When a C atom (in CH3OS; bonded to 3 H and S) of reacted MeSO3H (split into CH3OS (on Mo), O (on Mo) and OH (on Mo)) on bare Mo(110) (coverage 0.89 per nm²) is calculated with r²SCAN+rVV10 (remark: other products may be lower), the carbon–hydrogen bond length is 1.09 Å, the carbon–sulfur bond length is 1.80 Å and the height above the topmost non-hydrogen atom of the adsorbate-free surface is 3.6 Å.
We ran B3LYP-D4/C-PCM on the first intermediate in the aqueous cleavage of the Si-N bond of Si(NH2)2F-NHSiH3 (a cluster model of silicon nitride) by acid hydrolysis with H3O⁺ (no further explicit waters, etchant at 1 mol/L, associative path; at this point: adduct) and found that its r(Si–N_leaving) is 1.712 Å, its Si–O distance to the incoming group is 1.654 Å and its angle between the newly formed bond and the leaving-group bond is 125 deg.
When v$_{N}$ in alpha-gallium nitride (charge +2, spin 1/2, about C3v symmetry, nucleus: Ga with 4 N at 1.93 to 2.00 Å, 5.3 Å from the atom with the most spin, mean of 3 alike) is calculated with PBEsol on HSE06 geometries (remark: this charge is never the stable one), the ⁶⁹Ga quadrupolar coupling constant C$_{Q}$ is 16.7 MHz and the spin density integrated over the atom's Voronoi cell is 0.004 electrons.
We ran PBE0-D3(BJ) on the gas-phase reaction TiCl3(NMe2) → TiCl2(NMe2) + Cl and found that its DH_298 (bond dissociation enthalpy) is 396.1 kJ/mol and its reaction entropy ΔS$_{r}$ (298 K, 1 bar) is 135 J/(mol K).
When H$_{i}$ in ZrO$_{2}$ (zirconia) in Pca2$_{1}$ is calculated with HSE06 (remark: a lower state may be missing; the host's gap may be too narrow), the (+/-) defect level above the top of the valence band is 3.98 eV and the (+/-) defect level below the bottom of the conduction band is 1.54 eV.
We ran r²SCAN + a Boltzmann size-effect model on D011 Al$_{3}$Ni ((100) single crystal, in-plane transport perpendicular to [001], fully diffuse surface scattering (p = 0)) (remark: not checked against measurements; its bulk resistivity comes from a calculation that missed its lab check) and found that its resistivity of a 5 nm wide square wire at 295 K is 34.9 uOhm cm, its resistivity of a 10 nm wide square wire at 295 K is 23.5 uOhm cm and its resistivity of a 20 nm wide square wire at 295 K is 17.6 uOhm cm.
When an O atom (neighbours Ga at 1.81 Å (which has 4 O), Zn at 2.01 Å (4 O), In at 2.13 Å (5 O); 2.88 Å from the defect) at an O vacancy (charge 0; the missing O was bonded to 1 In and 2 Ga; nearest metals Ga at 1.5 Å, Ga at 1.7 Å, In at 2.4 Å, In at 3.2 Å and Ga at 3.6 Å) in a-InGaZnO$_{4}$ (cooling rate 3 K/ps) (1 eV broadening applied, energy calibrant: measured ZnO peak) is calculated with LAK with a full core hole on r²SCAN geometries (remark: not checked against measurements; a learned potential made the glass), the maximum cross-section σ$_{max}$ of the 1st of 3 O K-edge absorption peaks is 1.10 Mb, the O K-edge XANES peak height (absolute cross section, 2nd of 3 peaks) is 0.71 Mb and the O K-edge NEXAFS cross section at the 3rd of 3 maxima is 0.39 Mb.
When a free-standing (110) film of 8 cation layers cut from monoclinic (P21/c) HfO2 (with 1 NH3 taken up on each face per 38 Å² cell) is calculated with one-shot HSE06 on r²SCAN+rVV10 orbitals and geometries (remark: this method missed its lab check; sensitive to the arrangement of H; the k-mesh can miss a band edge), the ionisation energy from the bulk band edge (mean of both faces) is 5.59 eV.
When Au4/Ru(0001) (unreacted on the surface) is calculated with r²SCAN+rVV10 (remark: this method missed its lab check; a larger cell may hold a lower, longer shape; the program warned about an electronic state), the energy of the heaped or upright form less the flat-lying form is 0.75 eV.
We ran r²SCAN-D4//ωB97X-D3(BJ) on the gas-phase dissociative electron attachment e⁻ + Ta(iPr)Cl4 → TaCl4 + iPr⁻ (remark: not checked against measurements) and found that its thermochemical threshold at 0 K is 2.38 eV.
We ran r²SCAN+rVV10 on an inhibitor layer of bis(dimethylamino)dimethylsilane (bound by SiMe2(NMe2)2 → SiC4H12N* + C2H6N*) on bare TiSi$_{2}$(001) in the C54 phase (A = 1.57 nm² per cell) (remark: this method missed its lab check on layers' densities and losses; the slab has a lower form) and found that its ΔE$_{rxn}$ per added molecule, 0 → 0.6 nm⁻² is -2.14 eV, its ΔE$_{rxn}$ per added molecule, 0.6 → 1.3 nm⁻² is -2.04 eV and its ΔE$_{rxn}$ per added molecule, 1.3 → 1.9 nm⁻² is 0.63 eV.
When antipolar o-Hf$_{0.5}$Zr$_{0.5}$O$_{2}$ (Pbca) (polar-phase (001) in-plane lattice, ε$_{∥}$ = -3%, this phase in its lowest-energy epitaxial orientation, single quasirandom Hf$_{16}$Zr$_{16}$O$_{64}$ supercell) is calculated with HSE06 on r²SCAN+rVV10 geometries (remark: not checked against measurements), the relative energy (polar Pca2_1 film = 0) is -90.5 meV per formula unit.